Calculated properties

At the PBEsol level, Ti2Si (P-62m) shows a density of states within about 0.4 eV of the Fermi level of 0.712 states/eV per atom.